First-principles data

formula & space group & system & method & remark & result \\
\hline
MoSi$_3$C$_4$ & No. 8 & - & MACE-MPA-0 (machine-learned potential) & - & formation energy from the elements 0.1 eV/atom \\
MgCd3Hg2S6 & P3m1 & - & HSE06 hybrid DFT & without LO-TO splitting & highest-frequency Γ mode without LO–TO splitting 366 cm^-1 \\
Cu2HgPbS4 & I-42m & at 2 GPa & HSE06 hybrid DFT & - & frequency of the lowest Γ-point optical mode (negative values denote imaginary frequencies) 44.53 cm^-1 \\
barium strontium calcium oxide BaSr$_2$CaO$_4$ & No. 65 & -1.6% (001) biaxial strain & rigid-ion Morse (force field) & - & volume 17 Å³ per atom \\
Zr-Rh-Hg compound Zr$_2$RhHg & No. 123 & - & r2SCAN meta-GGA & doubtful: it relaxed to a cell whose proportions differ from the given one's by over 8% & volume 20 Å³ per atom \\
cesium thallium indium chloride CsTl$_2$InCl$_6$ & No. 146 & - & DFT-LDA & without LO-TO splitting & highest-frequency Γ mode without LO–TO splitting 269 cm^-1 \\
Co-Pt-Ni compound Co$_2$PtNi & No. 139 & -2% (100) biaxial strain & r2SCAN meta-GGA & - & net magnetic moment μ 1.3 μB/atom \\
calcium magnesium hydride CaMg$_2$H$_6$ & No. 123 & +2.4% (110) biaxial strain & DFT-LDA & without LO-TO splitting & highest-frequency Γ mode without LO–TO splitting 1638 cm^-1 \\
Ca-Y-Ir-Rh compound CaYIrRh$_3$ & No. 160 & [0001]–[1$\bar{1}$00] shear strain: +3.6% & r2SCAN meta-GGA & - & near-Fermi-level density of states (DOS, window half-width ≈ 0.2 eV) 0.779 states/eV per atom; total energy per atom referenced to zero strain 4.012 meV atom⁻¹; shearing stress 1.961 GPa \\
Mg-Nb-Ni compound MgNb$_2$Ni$_3$ & No. 123 & - & r2SCAN meta-GGA & - & volume 14 Å³ per atom \\
In-Ti-Mo compound InTi$_2$Mo & No. 123 & - & WC & - & volume 17 Å³ per atom \\
Ga4NP2Sb & P3m1 & - & AM05 & - & calculated VBM–CBM gap 0.0 eV \\
Fe-Pt compound Fe$_2$Pt & No. 65 & - & WC & - & near-Fermi-level density of states (DOS, window half-width ≈ 0.2 eV) 0.966 states/eV per atom; spin polarisation near the Fermi level -55.86 %; largest local magnetic moment (spin contribution) 2.737 μB \\
Ti-Co-Ga compound TiCo$_4$Ga & No. 216 & - & r2SCAN meta-GGA & doubtful & near-Fermi-level density of states (DOS, window half-width ≈ 0.2 eV) 1.169 states/eV per atom; spin polarisation near the Fermi level -34.00 %; largest local magnetic moment (spin contribution) 1.783 μB \\
La-Zr-Pd compound LaZrPd$_2$ & No. 123 & - & MACE-MPA-0 (machine-learned potential) & - & formation energy from the elements -0.7 eV/atom \\
RbScSbH & No. 156 & - & SevenNet-0+D3(BJ) (machine-learned potential) & without LO-TO splitting & highest-frequency Γ mode without LO–TO splitting 1130 cm^-1 \\
Mo-Pd compound MoPd & No. 51 & - & vdW-DF3-opt1 & - & near-Fermi-level density of states (DOS, window half-width ≈ 0.2 eV) 0.830 states/eV per atom; mean Fermi speed 3.710 10⁵ m/s \\
B$_4$NP$_2$As & No. 25 & - & TM & - & volume 10 Å³ per atom \\
Hf$_3$S$_3$Se$_2$Te & No. 156 & - & DFT-LDA & - & volume 23 Å³ per atom \\
RhAs & Pnma & - & PBEsol+DMFT & - & max. long-lived d moment (PM state) 0.064 μB; max. d-shell μ$_{inst}$ 1.192 μB; mass enhancement factor 1.088 \\
Nb-Rh-Al compound NbRh$_2$Al$_3$ & No. 123 & - & r²SCAN-L & - & volume 14 Å³ per atom \\
In$_2$Ga$_2$P$_3$Sb & No. 35 & - & DFT (PBEsol) & - & incompressibility 65 GPa \\
PNO$_2$F$_6$ & No. 12 & - & SevenNet-l3i5+D3(BJ) (machine-learned potential) & doubtful: it relaxed to a cell whose proportions differ from the given one's by over 8%; without LO-TO splitting & highest-frequency Γ mode without LO–TO splitting 2426 cm^-1 \\
lanthanum aluminum germanide LaAlGe & No. 191 & using the LaGaGe cell parameters & r2SCAN meta-GGA & - & product of resistivity and electron mean free path along the c direction 32.57 10⁻¹⁶ Ω m² \\
rubidium sodium zinc sulfide RbNaZnS$_2$ & No. 15 & [010]–[100] shear strain: +5.4% & DFT-LDA & - & calculated VBM–CBM gap 2.2 eV \\
GeSi3 & P-6m2 & -1% biaxial strain in the (0001) plane & PBEsol on HSE06 bands+SOC & doubtful & isotropically averaged hole mobility (T = 300 K) 3595 cm²/(V s); 300 K average hole mobility in the plane of the applied strain 4660 cm²/(V s) \\
Pb$_2$Sn$_2$S$_3$Se & No. 166 & [0001] axis strained uniaxially by -3% & HSE06 hybrid DFT & - & calculated VBM–CBM gap 0.0 eV \\
titanium tin tantalum selenide TiSnTaSe$_6$ & No. 156 & -2% (10$\bar{1}$0) biaxial strain & r²SCAN+D3(BJ) & - & near-Fermi-level density of states (DOS, window half-width ≈ 0.2 eV) 0.317 states/eV per atom; total energy per atom referenced to zero strain 5.316 meV atom⁻¹; avg. in-plane stress (+ = tension) -1.917 GPa \\
Tl2PdCl3Br & Amm2 & +1.6% uniaxial strain along [001] & DFT (PBEsol) & - & static dielectric constant κ 13 \\
ordered ScSb$_{0.2}$As$_{0.8}$ & No. 71 & - & HSE06 hybrid DFT & - & volume 21 Å³ per atom \\
strontium aluminum sulfide SrAl$_2$S$_4$ & No. 97 & - & SG4 & - & formation energy from the elements -1.4 eV/atom \\
CuAlSiSe$_4$ & No. 82 & - & HSE12 & without LO-TO splitting & highest-frequency Γ mode without LO–TO splitting 434 cm^-1 \\